DFT results

Within RPBE on rescaled rev-vdW-DF2 geometries, Hf_Mo in Mo3Si(110) (Si-terminated, site depth 0.6 Å) (remark: the same calculation in rev-vdW-DF2 missed its lab check on pure metals) is found to have a formation energy of substitutional Hf on the Mo site (referenced to the elemental solids) of -1.05 eV and an energy of the impurity at this site relative to the same kind of site 4.1 Å deep (negative means more stable here) of -1.01 eV.